Calculated properties

Q: What does SevenNet-0+D3(BJ) (machine-learned potential) give for C2GaInLa2O2 (P3m1, No. 156)?
A: The atomic volume is 16.3 Å³/atom.

Q: What does TPSS give for CrMnV4 (P4/mmm, No. 123) (+2.4% isotropic strain within the (100) plane)?
A: The D(E) averaged from about 0.2 eV below to about 0.2 eV above EF is 0.849 states/eV per atom.